Task: estimate the DFT (PBEsol) result for Mn2FeCo5 [I4/mmm, no. 139].
Answer: net magnetic moment μ 2.12 μ_B/atom